| Compound | System | Theory | Remark | Result |
|---|---|---|---|---|
| low-cristobalite SiO2(101) carrying 4.9 single (Q³) SiOH groups per 100 Å² | reaction O-SiH(NMe2)2* + NH2 → O-Si(NMe2)2* + NH3 (hydrogen abstraction by a radical; following O-H* + SiH(NMe2)3 → O-SiH(NMe2)2* + HNMe2; the grafted Si is bonded to one O of the surface), cell area 1.63 nm² | r2SCAN+rVV10 | - | vacuum-aligned highest occupied eigenvalue of the slab in the final state without any gas-phase product -4.43 eV; position of the reacted slab's lowest empty electronic state relative to E_vac after release of any product gas -2.25 eV; net change over the step in the simulation cell's out-of-plane dipole (positive outwards, initial surface to final surface, any gas-phase product removed) -0.05 e Å |
| Si(100)-p(2×2) + 10.2 Br/nm², adsorbed on the bare buckled-dimer surface | 1.18 nm² supercell | r2SCAN+rVV10 | a rebuilt layer, which a real surface needn't reach; this method missed its lab check on level shifts | vacuum-referenced valence-band maximum (VBM) of the slab -6.16 eV; LUMO energy of the slab with respect to the vacuum level -4.57 eV |